Formula & System & Theory & Remark & Result \\
\hline
H-terminated Si(100)-(2×1), one H per dimer atom & etch step (*Si)2(*SiH)SiH + H2O(g) → (*Si)2(*SiH)Si(OH) + H2(g) (H2O replacing H), 1.18 nm² supercell & r2SCAN+rVV10 & - & Si-O distance at the transition state (a bond that the reaction forms) 1.89 Å; H-H distance at the transition state (a bond that the reaction forms) 1.15 Å; O-H distance at the transition state (a bond that the reaction breaks) 1.13 Å; Si-H distance at the transition state (a bond that the reaction breaks) 1.76 Å; lower bound on the transition state's imaginary frequency 1144 cm-1 \\
methylated amorphous SiO2 (a model of SiOCH), with 2.8 Si-CH3 and 1.4 OH per nm² & reaction C4H12NSi* + H2O → C4H13NOSi + H* at a full inhibitor layer of bis(dimethylamino)dimethylsilane (bound by SiMe2(NMe2)2 + H* → SiC4H12N* + C2H7N; 0.7 per nm²), 1.45 nm² cell & r2SCAN+rVV10 & one patch of a glass that a learned potential made; the slab may have a lower form & Si-O distance at the transition state (a bond that the reaction forms) 1.87 Å; H-O distance at the transition state (a bond that the reaction forms) 1.58 Å; O-H distance at the transition state (a bond that the reaction breaks) 1.01 Å; Si-O distance at the transition state (a bond that the reaction breaks) 2.19 Å; lower bound on the transition state's imaginary frequency 243 cm-1; zero-point correction to the transition-state energy (relative to the separated reactants) 0.11 eV \\